optB88-vdW//rev-vdW-DF2 predicts that ring fragment cyclo[CH(CH2CH3)CH2CH2CH2CH2] adsorbed on the Al-terminated RuAl(100) facet (remark: the same calculation in rev-vdW-DF2 missed its lab check) has an E_ad (negative = bound) of -0.67 eV and an E_form using CH4 gas and H2 gas as references of 3.98 eV.

RPBE-D3//r2SCAN+rVV10 predicts that BF3 adsorbed on bare α-quartz SiO2(0001), closed by siloxane bridges (coverage 0.70 per nm², intact) (remark: not checked against measurements) has an energy of adsorption, negative when adsorption is favorable of -0.18 eV.

r2SCAN+rVV10//rev-vdW-DF2 predicts that H2 adsorbed on Ru(0001) precovered with 1.3 cymene per nm² (1.59 nm² cell, cymene: p-cymene) (remark: the same calculation in rev-vdW-DF2 missed its lab check on clean surfaces; an adsorbed state may be short-lived) has an E_ad (negative = bound) of -0.57 eV.

r2SCAN+rVV10 gives MeOH adsorbed on GaN(0001), with OH on three in four of the top Ga atoms and H2O on the rest (adsorbed without dissociation, 0.95/nm²) (remark: not checked against measurements; the slab has an unscreened polarization field; the surface is metastable, as it has a lower form) an energy of adsorption, negative when adsorption is favorable of -0.80 eV.

r2SCAN+rVV10//rev-vdW-DF2 predicts that C2H2 adsorbed on Ir(111) precovered with 15.5 Zn per nm² (1.03 nm² cell) (remark: the same calculation in rev-vdW-DF2 missed its lab check on clean surfaces) has an E_ad (negative = bound) of -1.09 eV and a change in adsorption energy relative to the clean surface (positive = weaker binding) of 2.29 eV.

rev-vdW-DF2//r2SCAN+rVV10 predicts that atomic Cl on the (0001) face of β-Si3N4 with 6.0 OH and 6.0 NH per nm² (θ = 0.67 nm⁻²) (remark: not checked against measurements; a self-trapped state could be lower; the gap nearly closes, so it's sensitive to the cell and method; the surface is metastable, as it has a lower form) has an energy of adsorption, negative when adsorption is favorable of -1.26 eV and an E(adsorbate/surface) − E(surface) − ½E(Cl2) of 0.16 eV.

rev-vdW-DF2//r2SCAN+rVV10 predicts that HfCp2Cl2 adsorbed on Si0.5Ge0.5(100)-(2×1), with one H on each dimer atom (adsorbed without dissociation, 0.82/nm²) (remark: not checked against measurements; one random arrangement of the alloy) has an energy of adsorption, negative when adsorption is favorable of -0.55 eV.

r2SCAN+rVV10 gives AlMeCl2 adsorbed on hydroxylated monoclinic HfO2(-111), with 2.3 terminal OH and 2.3 bridging OH per nm² (coverage 0.76 per nm², intact) (remark: not checked against measurements; counts from the monomer, though the vapour can be largely dimers; a bond of the surface opens) an energy of adsorption, negative when adsorption is favorable of -3.22 eV.

rev-vdW-DF2 predicts that Co(0001) slab with adsorbed atomic F (remark: this method missed its lab check) has an E_ad (negative = bound) of -4.41 eV and an E_form using HF gas and H2 gas as references of -0.52 eV.

RPBE-D3//r2SCAN+rVV10 gives BF3 adsorbed on bare rutile-phase TiO2(110) (adsorbed without dissociation, 0.87/nm²) (remark: not checked against measurements; depends on the slab's thickness; at best metastable, as a reacted form is lower in r2SCAN+rVV10) an energy of adsorption, negative when adsorption is favorable of -0.42 eV.

rev-vdW-DF2//r2SCAN+rVV10 gives CO/diamond(100)-(2×1) with one H on every dimer atom (adsorbed without dissociation, 0.99/nm²) (remark: not checked against measurements) an energy of adsorption, negative when adsorption is favorable of -0.10 eV.

RPBE//rev-vdW-DF2 predicts that TaBr3 adsorbed on the N-terminated (10-11) surface of ε-TaN (remark: the same calculation in rev-vdW-DF2 missed its lab check) has an E_ad (negative = bound) of -4.13 eV and a formation energy relative to Ta(s), HBr(g) and H2(g) of -4.38 eV.

r2SCAN+rVV10//rev-vdW-DF2 gives CH2CHNH2 on Al/Ni-terminated NiAl(110) (remark: the same calculation in rev-vdW-DF2 missed its lab check) an E_ad (negative = bound) of -1.10 eV and an energy of formation from CH4(g), NH3(g) and H2(g) of 2.04 eV.

ωB97M-V//r2SCAN+rVV10 predicts that adsorbed SiH4 on a bare monoclinic WO3 (001) surface (adsorbed without dissociation, 0.92/nm²) (remark: not checked against measurements; at best metastable, as a reacted form is lower in r2SCAN+rVV10) has an energy of adsorption, negative when adsorption is favorable of -0.48 eV.

CCSD(T)-corrected RPA+rSE//r2SCAN+rVV10 predicts that HNMe2 adsorbed on Si(100)-(2×1), with one OH and one H on each dimer, and every OH on the same side of the row (coverage 0.85 per nm², intact) (remark: not checked against measurements) has an energy of adsorption, negative when adsorption is favorable of -0.78 eV.

RPBE gives GeH4 on an otherwise clean Cu(111) surface (adsorbed without dissociation, 1.14/nm²) (remark: the same calculation in r2SCAN+rVV10 missed its lab check; at best metastable, as a reacted form is lower in r2SCAN+rVV10) an energy of adsorption, negative when adsorption is favorable of -0.01 eV.

rev-vdW-DF2 gives Mo(N(CH3)2)4 adsorbed on Si-terminated tetragonal MoSi2(112) (remark: this method missed its lab check; some starts fell apart, so it may be short-lived) an E_ad (negative = bound) of -1.70 eV and an E_f (vs. Mo(s), CH4(g), NH3(g), H2(g)) of 7.50 eV.

optB88-vdW//rev-vdW-DF2 predicts that HCl adsorbed on Mo(110) already carrying 8.9 Cl adatoms per square nanometre (slab cell with a surface area of 1.12 nm²) (remark: the same calculation in rev-vdW-DF2 missed its lab check on clean surfaces) has an E_ad (negative = bound) of -0.24 eV.

RPBE-D3//r2SCAN+rVV10 predicts that AlN(0001) with NH2 on three of every four top Al atoms and NH3 on the fourth, with adsorbed Si2Cl6 (adsorbed without dissociation, 1.00/nm²) (remark: not checked against measurements; the slab has an unscreened polarization field; at best metastable, as a reacted form is lower in r2SCAN+rVV10) has an energy of adsorption, negative when adsorption is favorable of -0.50 eV.

r2SCAN+rVV10 gives HF on clean C54-TiSi2(001) (adsorbed without dissociation, 0.64/nm²) (remark: not checked against measurements; the thin slab distorts; the surface is metastable, as it has a lower form) an energy of adsorption, negative when adsorption is favorable of -0.73 eV.

r2SCAN+rVV10 gives aniline adsorbed on bare wurtzite ZnO(10-10) (adsorbed without dissociation, 0.75/nm²) an energy of adsorption, negative when adsorption is favorable of -1.91 eV.

RPBE-D3//r2SCAN+rVV10 predicts that MoOCl4 on 4H-polytype SiC(0001) whose top Si atoms each carry one OH (adsorbed without dissociation, 1.02/nm²) (remark: not checked against measurements; the gap nearly closes, so it's sensitive to the cell and method; an idealized termination) has an energy of adsorption, negative when adsorption is favorable of -0.55 eV.

rev-vdW-DF2//r2SCAN+rVV10 gives adsorbed SiH4 on hydroxylated alpha-Al2O3(0001), 15.3 bridging OH/nm² (adsorbed without dissociation, 0.73/nm²) (remark: not checked against measurements) an energy of adsorption, negative when adsorption is favorable of -0.28 eV.

r2SCAN+rVV10 predicts that AlMe2Cl adsorbed on fluorinated monoclinic ZrO2(001), with 7.5 bridging F per nm² (adsorbed without dissociation, 0.93/nm²) (remark: not checked against measurements; counts from the monomer, though the vapour can be largely dimers) has an energy of adsorption, negative when adsorption is favorable of -2.04 eV.

RPBE predicts that CH3 on an initially clean (100) surface of TiN (adsorbed without dissociation, 0.86/nm²) (remark: the same calculation in r2SCAN+rVV10 missed its lab check) has an energy of adsorption, negative when adsorption is favorable of -1.46 eV.

HSE06-D3//r2SCAN+rVV10 gives H2S on an isolated monolayer of MoSe2 (adsorbed without dissociation, 0.66/nm²) (remark: not checked against measurements) an energy of adsorption, negative when adsorption is favorable of -0.26 eV.

vdW-DF2 gives SiMe3(NMe2) adsorbed on bare β-Mo2N(001) (adsorbed without dissociation, 0.69/nm²) (remark: the same calculation in r2SCAN+rVV10 missed its lab check; the surface is metastable, as it has a lower form) an energy of adsorption, negative when adsorption is favorable of -0.93 eV.

RPBE-D3//r2SCAN+rVV10 gives SiH2I2 adsorbed on Ge(100)-(2×1), with one H on each dimer atom (coverage 0.78 per nm², intact) (remark: not checked against measurements) an energy of adsorption, negative when adsorption is favorable of -0.44 eV.

ωB97M-V//r2SCAN+rVV10 predicts that O3 on an isolated monolayer of WS2 (adsorbed without dissociation, 0.72/nm²) (remark: not checked against measurements) has an energy of adsorption, negative when adsorption is favorable of -0.17 eV.

optB88-vdW//rev-vdW-DF2 predicts that SiI3CH2CHCH2 adsorbed on Co/Si-terminated CoSi(100) (remark: the same calculation in rev-vdW-DF2 missed its lab check) has an E_ad (negative = bound) of -2.36 eV and a reaction energy of formation from gaseous CH4, SiH4, HI and H2 of -1.65 eV.

r2SCAN+rVV10 gives W(NtBu)2(NMe2)2 adsorbed on bare W(110) (coverage 0.67 per nm², intact) (remark: this method missed its lab check; partly dissociated, with a bond stretched by over 18%; at best metastable, as a reacted form is lower in r2SCAN+rVV10) an energy of adsorption, negative when adsorption is favorable of -5.08 eV.

optB88-vdW//rev-vdW-DF2 predicts that Al(CH3CH(CH2)CH3)I2 adsorbed on Al-terminated Al3Ta(110) (remark: the same calculation in rev-vdW-DF2 missed its lab check) has an E_ad (negative = bound) of -2.35 eV and an E_f (vs. Al(s), CH4(g), HI(g), H2(g)) of -1.97 eV.